When Ga3VO7 (space group R3m) is calculated with GW (G0W0 from r²SCAN), the calculated band gap E_g is 5.8 eV.
We ran HSE06 hybrid DFT on Rb₃Pb₂Br₂Cl₅ (space group I4/mmm) and found that its calculated band gap E_g is 3.0 eV.
We ran r²SCAN+rVV10 on C₂₄H₃₀F₈N₂O₆ (space group P-1) and found that its calculated band gap E_g is 4.2 eV.
When Sr6Pd2Zn (space group P-31m) is calculated with r2SCAN meta-GGA, the calculated band gap E_g is 0.0 eV.
When Ca₂ScRh₇P₃ (space group I-4m2) is calculated with r2SCAN meta-GGA, the calculated band gap E_g is 0.0 eV.
We ran HSE06 hybrid DFT on LiTl₃Te₂Se₆ (space group C2/m) and found that its calculated band gap E_g is 0.4 eV.
When Cm₃Ta₂N₆ (space group I4/mmm) is calculated with HSE06 hybrid DFT, the calculated band gap E_g is 0.0 eV.
We ran HSE06 hybrid DFT on TlMnTiS₃ (space group Cmcm) and found that its calculated band gap E_g is 1.2 eV.
When C11H12F2O4 (space group C2) is calculated with r²SCAN+rVV10, the calculated band gap E_g is 4.1 eV.
We ran r2SCAN meta-GGA on Na3RhO4 (space group P2/c) and found that its calculated band gap E_g is 0.0 eV.
We ran HSE06 hybrid DFT on C₄H₂N₅NaO (space group P2₁/c) and found that its calculated band gap E_g is 5.0 eV.
When HgSiPH (space group P3m1) is calculated with HSE06 hybrid DFT, the calculated band gap E_g is 1.3 eV.
When CeSc2WO8 (space group Cmmm) is calculated with HSE06 hybrid DFT, the calculated band gap E_g is 3.6 eV.
When TlAc₃O₆ (space group Cmc2₁) is calculated with r2SCAN meta-GGA, the calculated band gap E_g is 2.0 eV.
We ran r2SCAN meta-GGA on Fe₄NiPd₂Pt₂ (space group C2/m) and found that its calculated band gap E_g is 0.0 eV.
When Y₄Ir₇Si₆ (space group Im-3m) is calculated with r2SCAN meta-GGA, the calculated band gap E_g is 0.0 eV.
When AsP₂BrO₈ (space group C2/m) is calculated with HSE06 hybrid DFT, the calculated band gap E_g is 3.0 eV.
When NaCaPuF₆ (space group P3) is calculated with HSE06 hybrid DFT, the calculated band gap E_g is 3.6 eV.
We ran HSE06 hybrid DFT on Nd2Cu2O2SeS (space group P4mm) (remark: 4f levels left out) and found that its calculated band gap E_g is 2.7 eV.
When Ag₆MoF₁₂ (space group R-3) is calculated with HSE06 hybrid DFT, the calculated band gap E_g is 0.0 eV.
We ran r2SCAN meta-GGA on ScHf₂Ni₉ (space group R-3m) and found that its calculated band gap E_g is 0.0 eV.
We ran HSE06 hybrid DFT on Sr₃FeMoO₇ (space group I4mm) and found that its calculated band gap E_g is 1.3 eV.
We ran HSE06 hybrid DFT on (NH₄)₂OsBr₆ (space group I4/mmm) and found that its calculated band gap E_g is 1.3 eV.
When Ta₃Ru₂Rh (space group P4/mmm) is calculated with r2SCAN meta-GGA, the calculated band gap E_g is 0.0 eV.